First-principles data

O interstitial in an amorphous In-Zn mixed oxide (In:Zn = 1:5 by moles of metal), at a site where it rests at charge 0 as a peroxide ion, with O bonded to In at 2.19 Å, Zn at 2.32 Å, and O bonded to Zn at 1.99 Å, Zn at 2.02 Å, In at 2.34 Å | HSE06 (relaxed in HSE06) (remark: a learned potential made the glass; not checked against measurements, and a related check on crystals missed; one site in one model; includes a lasting rearrangement of the glass) | U_eff: -0.10 eV
N on O's site in amorphous In-Ga-Zn oxide (In:Ga:Zn = 1:1:2), at an O site originally bonded to In at 2.04 Å, Zn at 2.07 Å, Zn at 2.10 Å, In at 2.17 Å | HSE06 (relaxed in HSE06) (remark: a learned potential made the glass; not checked against measurements, and a related check on crystals missed; one site in one model) | U_eff: -0.41 eV
substitutional nitrogen impurity (N_O) in amorphous In2O3, O site originally coordinated by four In atoms at 2.12, 2.15, 2.17 and 2.47 Å | HSE06 (remark: a learned potential made the glass; not checked against measurements, and a related check on crystals missed; a single hole may be bound too weakly; one site in one model; includes a lasting rearrangement of the glass) | U_eff: -0.59 eV
threefold-coordinated Si atom bonded to two Si and one O, close to the HfO2/Si(001) interface, depth 0.5 Å in the Si, upper (001) face against HfO2, interface 1 | r²SCAN (remark: one site in one model; the same calculation in HSE06 failed its lab check) | defect effective U parameter centered on charge state 0: 0.79 eV
V_Si near the interface of Si0.75Ge0.25 grown pseudomorphically on Si(001), 7.5 Å into the Si from interface 1, at a site bonded to 4 Si | HSE06 (remark: one site in one model; this method missed its lab check) | defect effective U parameter centered on charge state +1: 0.07 eV | defect effective U parameter centered on charge state 0: 0.58 eV | defect effective U parameter centered on charge state -1: 0.14 eV
N on O's site in amorphous Ga-Zn oxide (Ga:Zn = 1:1), at an O site originally bonded to Ga at 1.92 Å, Ga at 1.96 Å, Zn at 2.00 Å, Zn at 2.21 Å | HSE06 (relaxed in HSE06) (remark: a learned potential made the glass; not checked against measurements, and a related check on crystals missed; one site in one model) | U_eff: 0.24 eV
+2 charge state of the peroxide created when holes self-trap in an amorphous InGaZnO4 model cooled at 270 K/ps, on atoms within a few Å of an O site at the VBM, initially bonded to Ga (1.86 Å), Zn (1.93 Å) and In (2.09 Å) | HSE06 (remark: a learned potential made the glass; not checked against measurements, and a related check on crystals missed; a single hole may be bound too weakly; one site in one model) | U_eff: -0.54 eV
an N vacancy near the interface of Al2O3 on GaN(0001), 3.5 Å into the GaN from interface 2, the N face, (000-1), of GaN against Al2O3, at a site bonded to 4 Ga | HISS (remark: one site in one model; not converged with the cell's size; the same calculation in HSE06 missed its lab check) | defect effective U parameter centered on charge state +2: -0.14 eV
single O2 molecule in an interstitial position in amorphous 1:2 In-Zn oxide, sites beside voids, averaged | DD-PBE0 (remark: a learned potential made the glass; not checked against measurements, and a related check on crystals missed) | U_eff: 0.41 eV
peroxide O-O dimer (self-trapped holes, defect charge +2) in amorphous In-Zn-O (5:1 In:Zn), on atoms no more than a few Å from an O site at the VB top that originally had one Zn–O bond of 1.90 Å and In–O bonds of 2.09 and 2.22 Å | HSE06 (remark: a learned potential made the glass; not checked against measurements, and a related check on crystals missed; a single hole may be bound too weakly; one site in one model) | U_eff: -0.92 eV
an interstitial O2 molecule in amorphous In-Zn oxide (In:Zn = 2:1), mean over sites beside voids | HSE06 (relaxed in HSE06) (remark: a learned potential made the glass; not checked against measurements, and a related check on crystals missed) | U_eff: 0.38 eV
oxygen vacancy (V_O) close to the interface between amorphous SiO2 and amorphous InGaZnO4, distance to interface 1 = 3.2 Å, in a-SiO2, Si coordination number 2 | TASK (remark: one site in one model; includes a wider rearrangement of the stack; not converged with the cell's size; the same calculation in HSE06 missed its lab check) | defect effective U parameter centered on charge state +1: -2.88 eV
substitutional N on the O site in amorphous In-Ga-O (In:Ga = 1:5), in place of an O atom that had three Ga nearest neighbors at 1.85, 1.90 and 1.91 Å | HISS (remark: a learned potential made the glass; not checked against measurements, and a related check on crystals missed; a single hole may be bound too weakly; one site in one model) | U_eff: -0.40 eV
C DB with three Si nearest neighbours near the interface of SiO2/4H-SiC, polar faces, 4H-SiC(000-1) C-face/SiO2, interface no. 2, 0.9 Å on the semiconductor side | HISS (remark: one site in one model; the same calculation in HSE06 failed its lab check) | defect effective U parameter centered on charge state 0: 2.39 eV
interstitial O in amorphous In-Ga oxide (In:Ga = 1:2), at a site where it rests at charge 0 as a peroxide ion, with O bonded to Ga at 1.95 Å, In at 2.25 Å, and O bonded to Ga at 1.97 Å, In at 2.30 Å | r²SCAN (remark: a learned potential made the glass; not checked against measurements, and a related check on crystals missed; a single hole may be bound too weakly; one site in one model; includes a lasting rearrangement of the glass; a lower form of another sort isn't counted) | U_eff: -0.56 eV
threefold-coordinated Si atom bonded to two Ge and one O close to the interface between a HfO2/SiO2 bilayer and Si0.75Ge0.25(001) epitaxially strained to Si, 0.4 Å into the Si0.75Ge0.25 from interface 4, lower (001) face of Si0.75Ge0.25 against SiO2 | r²SCAN (remark: one site in one model; the same calculation in HSE06 failed its lab check on Si and SiC) | defect effective U parameter centered on charge state 0: 0.76 eV
substitutional N on the O site in amorphous Ga-Zn-O (Ga:Zn = 1:2), O site, first coordination shell in the undefected structure: 2 Ga (1.83, 1.85 Å) + 1 Zn (1.99 Å) | r²SCAN (remark: a learned potential made the glass; not checked against measurements, and a related check on crystals missed; a single hole may be bound too weakly; one site in one model) | U_eff: 0.37 eV
an O vacancy near the interface of amorphous Al2O3 on bixbyite In2O3(001), 0.0 Å into the bixbyite In2O3 from interface 1, at a site bonded to 1 Al + 2 In | r²SCAN (remark: one site in one model; not converged with the cell's size; the same calculation in HSE06 missed its lab check) | defect effective U parameter centered on charge state +1: -0.55 eV
nitrogen incorporated in place of oxygen in an amorphous oxide of In, Ga and Zn in the atomic ratio 2:2:1, former O site (originally 3 × In at 2.12/2.19/2.25 Å, 1 × Zn at 2.13 Å) | HSE06 (remark: a learned potential made the glass; not checked against measurements, and a related check on crystals missed; a single hole may be bound too weakly; one site in one model) | U_eff: -0.63 eV
oxygen vacancy (V_O) close to the interface between amorphous Al2O3 and amorphous In3GaZn2O8, distance to interface 1 = 3.2 Å, in a-Al2O3, Al coordination number 3 | HSE06 (remark: one site in one model; not converged with the cell's size; a lower structure may be missing; this method missed its lab check) | defect effective U parameter centered on charge state +1: -1.74 eV
peroxide O-O dimer (self-trapped holes, defect charge +2) in amorphous In-Ga-O (1:1 In:Ga), residing within a few Å of an O atom with states at the top of the valence band, original first shell: 2 Ga at 1.82 and 1.88 Å, 1 In at 2.26 Å | HSE06 (relaxed in HSE06) (remark: a learned potential made the glass; not checked against measurements, and a related check on crystals missed; one site in one model) | U_eff: -0.50 eV
O interstitial in an amorphous Ga-Zn mixed oxide (Ga:Zn = 2:1 by moles of metal), peroxide configuration when the defect charge is 0, one O coordinated by two Ga (1.94, 1.96 Å), the other by Ga (1.89 Å) and Zn (2.33 Å) | r²SCAN (remark: a learned potential made the glass; not checked against measurements, and a related check on crystals missed; a single hole may be bound too weakly; one site in one model; the holes would rather be in the valence band) | U_eff: 0.51 eV
near-interface Si dangling bond with two Si neighbours and one O neighbour in La:HfO2/SiO2/Si(001), depth 0.5 Å in the Si, upper (001) face against SiO2, interface 1 | HSE06 (remark: one site in one model; this method failed its lab check) | defect effective U parameter centered on charge state 0: 0.90 eV
O interstitial in an amorphous In-Zn mixed oxide (In:Zn = 1:1 by moles of metal), peroxide when q = 0, with d(O–In) = 2.16, 2.16 Å for one O, d(O–Zn) = 2.01 Å and d(O–In) = 2.23 Å for the other | HSE06 (relaxed in HSE06) (remark: a learned potential made the glass; not checked against measurements, and a related check on crystals missed; one site in one model) | U_eff: -1.11 eV